Calculated properties

[r2SCAN on r2SCAN+rVV10 geometries] hydroxylated monoclinic HfO2(-111), with 2.3 terminal OH and 2.3 bridging OH per nm², C atom (bonded to H, C and 2 Co) of intact adsorbed dicobalt hexacarbonyl tert-butylacetylene, coverage 0.76 per nm² (remark: less sure, as electrons probably drifted into a level that the hole pulls down): C Bader charge (core-hole state, incl. hole charge) = -1.22 e, ΔN_Bader of the adsorbate (core-hole state minus ground state, overestimates charge transfer) = 0.13